{"compound": "Mo/1H-WS2 monolayer with one upper-face S monovacancy (one Mo atom, no substrate)", "method": "HSE06+rVV10 on r2SCAN+rVV10 geometries", "remark": "not checked against measurements; from below, a trap on the path costs more to leave; assumes that the spin changes freely", "through-sheet diffusion barrier from above, starting at the landing site [eV]": 4.95, "penetration barrier from below, relative to the landing site [eV]": 2.55}
{"compound": "solid Al(iPr-guan)3", "system": "hypothetical molecular crystal isostructural with its indium counterpart, space group P-1, 2 formula units per primitive cell", "method": "rev-vdW-DF2", "calculated density [g cm⁻³]": 1.111, "frequency of the lowest optical mode at the Γ point [cm^-1]": 25}
{"compound": "cleavage of the Zr–O bond by HF in water for the ZrF3-OZr(OH)3 cluster model of ZrO2", "system": "3 extra explicit H2O, [etchant] = 1 M, incoming ligand coordinates to the metal first", "method": "ωB97M-V/SMD//B3LYP-D4", "remark": "this method missed its lab check; includes the metal's uptake of water; the metal may hold too few waters; forms with a further bridge, which can be much lower, were left out", "electronic energy of the pre-reaction complex with respect to the separated reactants [kJ mol⁻¹]": -167.0, "electronic energy of the first transition structure (Zr–F formation accompanied by H transfer) measured from the reactants at infinite separation [kJ mol⁻¹]": -126.3, "electronic energy of the intermediate (bond intact, new non-water ligand on the metal) relative to separated reactants [kJ mol⁻¹]": -218.6, "electronic energy of the second saddle point (Zr-O breaking) relative to the separated-reactant asymptote [kJ mol⁻¹]": -160.3, "electronic energy of the post-reaction complex with respect to the separated reactants [kJ mol⁻¹]": -169.7}
{"compound": "amorphous In-Ga-Zn oxide (In:Ga:Zn = 2:1:2)", "system": "Ga atom (bonded to 4 O at 1.81 to 1.95 Å), defect-free, quenched sample 4", "method": "LAK on r2SCAN geometries", "remark": "such values missed their lab check; a learned potential made the glass", "quadrupole interaction constant C_Q of the ⁷¹Ga nucleus [MHz]": 21.5}
{"compound": "the gas-phase dissociative ionization e⁻ + InCpMe → InMe + Cp⁺ + 2 e⁻", "method": "r2SCAN-D4//ωB97X-D3(BJ)", "remark": "not checked against measurements", "thermochemical threshold at 0 K [eV]": 9.48}
{"compound": "low-density a-InGaZnO4 (ρ = 5.53 g/cm³)", "system": "O atom (neighbours Zn at 1.87 Å (which has 4 O), In at 2.03 Å (4 O), In at 2.08 Å (5 O)), pristine structure from quench run 6", "method": "HSE06 ΔSCF on r2SCAN geometries", "remark": "not checked against measurements; a learned potential made the glass", "ΔEB(O 1s) with respect to the pristine-film O average [eV]": -0.01}
{"compound": "zinc-blende Si0.5Ge0.5", "system": "pair made of a P-for-Ge substitution and a vacant Si site, atomically ordered alloy, global-minimum geometry for each charge state q", "method": "hybrid DFT (HSE06)", "remark": "not checked against measurements", "hydrostatic strain-induced shift in formation energy for charge state q = 0 at ΔV/V = -1.5% [meV]": -156, "hydrostatic strain-induced shift in formation energy for charge state q = 0 at ΔV/V = +1.5% [meV]": 131, "E_f(ε) − E_f(0) for charge state q = 0, biaxial strain ε = -2% in the (001) plane, most favorable orientation [meV]": -517, "E_f(ε) − E_f(0) for charge state q = 0, biaxial strain ε = +2% in the (001) plane, most favorable orientation [meV]": 95, "strain-induced shift in formation energy for the lowest-energy defect orientation, uniaxial stress along [110], -1% strain, q = 0 [meV]": -215, "strain-induced shift in formation energy for the lowest-energy defect orientation, uniaxial stress along [110], +1% strain, q = 0 [meV]": -10}
{"compound": "fcc Ir", "system": "Va_Ir-mediated Ta_Ir diffusion, path: the lowest for long-range travel", "method": "DFT (r2SCAN)", "remark": "a rival form or path lies close; the same calculation in PBEsol missed its lab check", "migration volume ΔVm = ∂Em/∂P [Å³]": 3.4, "biaxial strain sensitivity of the activation energy for migration, (111) plane, tension positive, signed minimum over orientations [meV/%]": -174, "highest slope of migration energy vs. tensile biaxial strain in the (111) plane among hop orientations [meV/%]": -68, "minimum strain derivative of the migration barrier over orientations, uniaxial stress along [100] (tensile strain positive) [meV/%]": -203, "maximum strain derivative of the migration barrier over orientations, uniaxial stress along [100] (tensile strain positive) [meV/%]": 75}
{"compound": "cleavage of the Si-N bond in Si(NHSiH3)2(OH)-NHSiH3 (Si3N4 cluster model) by aqueous HF in the presence of H3PO4", "system": "1 M pre-complexed etchant, +3 explicit H2O, associative route", "method": "LC-ωPBE-D3(BJ)/SMD//B3LYP-D4", "remark": "this method missed its lab check", "ΔG(INT3, adduct) vs. separated reactants at 25 °C [kJ mol⁻¹]": -39.9, "Gibbs free energy of the fourth intermediate (adduct) relative to the separated reactants at 25 °C [kJ mol⁻¹]": -24.4, "ΔG(TS4) vs. separated reactants (Si–O cleavage, 25 °C) [kJ mol⁻¹]": 25.5, "G(fifth intermediate, adduct) − G(separated reactants) at 25 °C [kJ mol⁻¹]": -9.8, "Gibbs free energy of intermediate 6 (adduct) relative to the separated reactants at 25 °C [kJ mol⁻¹]": -12.7, "Gibbs energy at 25 °C of the fifth transition state, in which the silicon–nitrogen bond breaks, measured from the separate reactants [kJ mol⁻¹]": 5.8}
{"compound": "Au at the fcc Cu Σ5 (210)[001] symmetric tilt GB", "system": "A = 0.86 nm² per solute", "method": "DFT (r2SCAN)", "remark": "only its sign was checked against measurements", "ΔW_sep per solute atom (Rice-Wang), as-cleaved solute site, negative for embrittlement [eV]": -0.03, "change in work of separation per unit area (solute left in its as-cleaved position) [J/m²]": -0.01}
{"compound": "gaseous CaCl⁺", "system": "singlet, cation of: calcium monochloride", "method": "ωB97X-D3(BJ)", "interatomic distance d(Ca-Cl) [Å]": 2.317}
{"compound": "silicon (100) surface in the 2×1 reconstruction with one hydrogen atom at each end of every dimer", "system": "etch step (*Si)2(*SiH)SiF + HF(g) + H2O(g) → (*Si)2SiF2 + *SiH2 + H2O(g) (HF breaking the Si-Si dimer bond, with H2O as the proton's relay; biaxially strained by -2%), 1.14 nm² supercell", "method": "rev-vdW-DF2//r2SCAN+rVV10", "remark": "not checked against measurements", "co-adsorption energy of the two reactant molecules (negative if bound) [eV]": -0.76, "E_rxn (non-interacting products minus non-interacting reactants) [eV]": -1.34, "reaction energy from separated reactants to adsorbed products [eV]": -1.54, "desorption energy of the gas-phase product [eV]": 0.20}